[DFT (PBE)] ordered In₀.₅GaAl₀.₅O₃ (R3, rhombohedral), -0.5% biaxial strain in the (0001) plane: electron effective mass = 0.23 mₑ
[optB86b-vdW] LiSbO₃ (R3̄, rhombohedral), on the lattice of LiBiO3: electron effective mass = 0.40 mₑ
[DFT (PBEsol)] BiLiSeTe (Pmn2₁, orthorhombic): electron effective mass = 0.29 mₑ
[DFT (PBE)] GeSiN₂O (P2₁, monoclinic), -1.5% biaxial strain in the (100) plane: electron effective mass = 0.43 mₑ
[DFT (r2SCAN)] Lu₂Si₂O₇ (C2/m, monoclinic): electron effective mass = 0.48 mₑ
[revPBE] AuYTe2 (P3m1) (remark: doubtful: the gap is so narrow that the bands may be inverted): electron effective mass = 0.04 mₑ
[DFT (LDA)] GaAlO₃ (R3c, rhombohedral): electron effective mass = 0.33 mₑ
[DFT (PBE)] ordered BaZr₀.₅Ti₀.₅O₃ (Pmm2, orthorhombic), at 2 GPa: electron effective mass = 0.70 mₑ
[DFT (PBEsol)] BaSrNI (R3m): electron effective mass = 0.53 mₑ
[mBJ] Cu2GaAlO4 (C2/m): electron effective mass = 0.62 mₑ
[optB88-vdW] WTiO₅ (Pm, monoclinic), -1% biaxial strain in the (001) plane: electron effective mass = 0.68 mₑ
[WC] trigonal NbLiO₃ (remark: doubtful): electron effective mass = 1.34 mₑ
[DFT (PBEsol)] AuNaBr₂ (R3̄m, rhombohedral), on the lattice of AgAuBr2: electron effective mass = 0.23 mₑ
[DFT (PBE)] ScYAl2O6 (P-3m1), -3% biaxial strain in the (0001) plane (remark: doubtful): electron effective mass = 1.22 mₑ
[revPBE] ordered Cd₀.₅Zn₀.₅GeO₃ (R3, rhombohedral): electron effective mass = 0.18 mₑ
[GLLB-SC] Mg₂PBr (R3m, rhombohedral), -2% biaxial strain in the (11-20) plane: electron effective mass = 0.28 mₑ